Calculations on rhombohedral Y3AlN4 (R-3m, #166) (same cell size and shape as Y3ScN4) with LDA yield a calculated bandgap energy of 0.36 eV.